Simulation summary

tetragonal TiRuPtAl (#119) by SOGGA11 -> formation energy from the elements -0.93 eV per atom
cubic V3Si by rev-vdW-DF2 -> formation energy from the elements -0.46 eV per atom; vs measured: formation enthalpy = -150.7 kJ/mol (cubic)
orthorhombic ScInO3 (#31) by HSE06 -> formation energy from the elements -2.46 eV per atom
orthorhombic Y4PtAl3 (#25) by TPSS (remark: doubtful: it includes the strain energy of another functional's geometry) -> formation energy from the elements -0.62 eV per atom